Simulation summary

crystal	symmetry	case	theory	result
Y4SeS3	Cmmm	-	BEEF-vdW	near-Fermi-level density of states (DOS, window half-width ≈ 0.4 eV) 0.429 states/eV per atom
orthorhombic Nb4GaTe6Se2	#44	neutral antisite Te on the Nb sublattice (Te_Nb) (next to 3 Nb, 1 Se and 5 Te), 26-atom cell	HSE06 hybrid DFT	near-Fermi-level density of states (DOS, window half-width ≈ 0.4 eV) 0.289 states/eV per atom
InAlS2	C2/m	-	HISS	near-Fermi-level density of states (DOS, window half-width ≈ 0.4 eV) 0.023 states/eV per atom
rhombohedral Cu4Zn3	#148	Zn-site Al (Al_Zn), 8.33% Al	HSE06 hybrid DFT	near-Fermi-level density of states (DOS, window half-width ≈ 0.4 eV) 0.219 states/eV per atom
A15 Mo3Al	#223	Al-site In (In_Al), 25% In	r2SCAN meta-GGA	near-Fermi-level density of states (DOS, window half-width ≈ 0.4 eV) 0.448 states/eV per atom
trigonal Ga3N2P	#156	Ga-site Si (Si_Ga) (next to 1 N), 1 in 12	BEEF-vdW	near-Fermi-level density of states (DOS, window half-width ≈ 0.4 eV) 0.117 states/eV per atom
Mg5In6Ga	Immm	-	vdW-DF-cx	near-Fermi-level density of states (DOS, window half-width ≈ 0.4 eV) 0.389 states/eV per atom
tetragonal ScPt2Ag	#139	-	DFT (PBEsol)	near-Fermi-level density of states (DOS, window half-width ≈ 0.4 eV) 0.359 states/eV per atom
Y6AlTe2	P-62m	neutral Te interstitial, 27-atom cell	HISS	near-Fermi-level density of states (DOS, window half-width ≈ 0.4 eV) 0.636 states/eV per atom
rhombohedral Mg4PdAg2	#166	Ag-site Cd (Cd_Ag), 1 in 8	r2SCAN+SOC	near-Fermi-level density of states (DOS, window half-width ≈ 0.4 eV) 0.304 states/eV per atom
CoNi2CuAl4	P4mm	neutral Ni-on-Al antisite (next to 6 Al, 4 Cu and 4 Ni), 32-atom cell	DFT (PBEsol)	near-Fermi-level density of states (DOS, window half-width ≈ 0.4 eV) 0.451 states/eV per atom; spin polarization ratio near the Fermi energy 4.50 %; largest local spin magnetic moment μ_spin 0.401 μ_B
monoclinic Pt2SnSb3	#6	-	DFT-LDA	near-Fermi-level density of states (DOS, window half-width ≈ 0.4 eV) 0.293 states/eV per atom